InN, shear strain of +2.25% between the [11-20] and [0001] directions by r²SCAN+D3(BJ) (remark: doubtful: the gap is so narrow that the bands may be crossed or inverted) => calculated smallest direct gap 0.073 eV; vs measured: unstrained InN (P63mc): band gap 0.7 eV (approximate)
orthorhombic ZnSiN2 (space group Pna21), +1.6% biaxial strain in the (010) plane by DFT (PBEsol) => calculated smallest direct gap 3.431 eV
GeSb2Te4, freestanding sheet by GLLB-SC => calculated smallest direct gap 1.429 eV
ordered Cs0.5K0.5Cl (space group #166), at 2 GPa by HSE06@PBE => calculated smallest direct gap 6.635 eV
CsF (space group #221), in the TlF lattice by WC => calculated smallest direct gap 5.924 eV
NbS2Cl2, freestanding sheet, in the NbS2Br2 lattice by DFT (r2SCAN) => calculated smallest direct gap 1.841 eV
ordered AgGa0.5Al0.5O2 (space group #12), at 20 GPa by PBE+D3(BJ) => calculated smallest direct gap 1.655 eV
Sc4InN5 (space group Immm), +1.6% biaxial strain in the (010) plane, other dimensions held by DFT (PBE) => calculated smallest direct gap 0.765 eV
ordered Ga0.75Al0.25P0.75As0.25 (space group #8) by HSE06@PBE => calculated smallest direct gap 2.345 eV
HgZn4Se4Te (space group Imm2), +2.4% biaxial strain in the (001) plane by hybrid DFT (HSE06) => calculated smallest direct gap 1.329 eV
zinc-blende Si0.5Ge0.5 by HSEsol => calculated smallest direct gap 2.426 eV
Li2ZnO2 (space group #14) by DFT (PBE) => calculated smallest direct gap 2.363 eV